formula	case	theory	remark	adsorption energy (negative if bound) [eV]
adsorbed AlCl3 on TMS-capped α-cristobalite SiO2(101), 2.4 O-TMS/nm² and 2.4 OH/nm²	non-dissociative adsorption, θ = 0.61 nm⁻²	ωB97M-V//r2SCAN+rVV10	not checked against measurements; distant slab atoms move, so it may depend on the cell's size; one of several forms of this termination; counts from the monomer, though the vapour can be largely dimers	-1.68